{"compound": "a parallel bilayer of GaSe-type AlS on PtS2 midway between AbC AbbA and AbC BccB stacking", "system": "sites lettered from the bottom, anions in capitals, strained to a common lattice", "method": "r2SCAN+rVV10", "remark": "not checked against measurements", "energy relative to AbC AbbA stacking [meV per unit cell]": 14.10, "interlayer separation measured between the facing planes of atoms [angstrom]": 3.249, "potential step (top vacuum minus bottom vacuum) [mV]": 149.9}
{"compound": "bilayer of GaSe-type Ga2SSe (Se-Ga-Ga-S from the bottom) on PtSe2 in AbC BccB stacking", "system": "stacking written from the bottom layer up, anion sites capitalized, lattice mismatch fully accommodated by strain", "method": "HSE06-D3(BJ) on r2SCAN+rVV10 geometries", "remark": "not checked against measurements; sensitive to the layer spacing, which this method didn't relax", "energy relative to AbC AbbA stacking [meV per unit cell]": 5.27}
{"compound": "bilayer of GaSe-type GaInSe2 (Se-Ga-In-Se from the bottom) on ZrSe2 in AbC BccB stacking", "system": "stacking written from the bottom layer up, anion sites capitalized, lattice mismatch fully accommodated by strain", "method": "r2SCAN+rVV10", "remark": "not checked against measurements", "energy relative to AbC AbbA stacking [meV per unit cell]": 16.10, "interlayer separation measured between the facing planes of atoms [angstrom]": 3.257, "potential step (top vacuum minus bottom vacuum) [mV]": -271.5, "interlayer shear phonon frequency with the layers treated as rigid [cm^-1]": 11.3, "out-of-plane rigid-layer mode frequency [cm^-1]": 26.9, "Δn_e transferred from the lower to the upper layer [×10¹² cm⁻²]": -0.66}
{"compound": "parallel bilayer of GaSe-type AlS on HfS2 in AbC CaaC stacking", "system": "stacking written from the bottom layer up, anion sites capitalized, lattice mismatch fully accommodated by strain", "method": "rev-vdW-DF2", "remark": "not checked against measurements", "energy relative to AbC AbbA stacking [meV per unit cell]": 68.42, "interlayer separation measured between the facing planes of atoms [angstrom]": 3.594, "potential step (top vacuum minus bottom vacuum) [mV]": 132.4}